{"formula": "ordered Zn₀.₇₅Cd₀.₂₅Te", "sg": "P-43m, cubic", "xc": "PBE+D3", "ΔH_mix relative to CdTe (F-43m) and ZnTe (F-43m) [meV/atom]": 9.322}